Computed values

[DFT-r2SCAN] Ba2La4As3N2 [I4/mmm], neutral As vacancy (8-fold site), 33-atom cell, from the pure elements: formation energy = 4.53 eV
[PET-OMat-S (machine-learned potential)] monoclinic ordered In1.5Ga0.5NAs [No. 8], In_Ga (q = 0) defect, 48-atom supercell, referenced to the pure elements: formation energy = 0.56 eV
[DFT-HSE06] Cr8Rh [I4/mmm], neutral Cr vacancy (14-fold site), 27-atom cell, Rh-rich (remark: doubtful: it includes the strain energy of another functional's geometry): formation energy = 3.21 eV
[DFT-PBEsol] Sr2Bi2O2Te3 [C2/m], neutral Te-on-Bi antisite, 27-atom cell, from the pure elements: formation energy = 1.35 eV
[PET-OMAD-S (machine-learned potential)] monoclinic Hf3Pd2Al7 [No. 12], Vac_Hf (q = 0) defect (20-fold site), 36-atom supercell, referenced to the pure elements: formation energy = 2.91 eV
[MS-PBEl] rhombohedral KLi6TaO6 [No. 166], Vac_K (q = 0) defect, 56-atom supercell, referenced to the pure elements (remark: doubtful: it includes the strain energy of another functional's geometry): formation energy = 2.89 eV
[PET-OMat-S (machine-learned potential)] Sc4GeTeSe2 [P2/m], neutral Se vacancy (site 2 of 2), 32-atom cell, from the pure elements: formation energy = 3.95 eV
[BEEF-vdW] tetragonal RhCo2Ni3Al6 [No. 123], Vac_Co (q = 0) defect, 48-atom supercell, referenced to the pure elements (remark: doubtful: it includes the strain energy of another functional's geometry): formation energy = 1.20 eV
[DFT-HSE06] tetragonal Hf4CuSi [No. 124], Vac_Si (q = 0) defect, 24-atom supercell, referenced to the pure elements (remark: doubtful: it includes the strain energy of another functional's geometry): formation energy = 3.58 eV
[MACE-MPA-0 (machine-learned potential)] orthorhombic Sc3Se [No. 62], Sc_i (q = 0) defect, 32-atom simulation cell, Se-rich chemical potentials: formation energy = 3.51 eV
[DFT-HSE06] orthorhombic NiAu5Cu6 [No. 65], Vac_Au (q = 0) defect (site 1 of 3), 36-atom supercell, referenced to the pure elements (remark: doubtful: it includes the strain energy of another functional's geometry): formation energy = 0.98 eV
[DFT-PBEsol] tetragonal MgMn2Rh3 [No. 123], Rh_Mn (q = 0) defect, 24-atom supercell, referenced to the pure elements: formation energy = 1.03 eV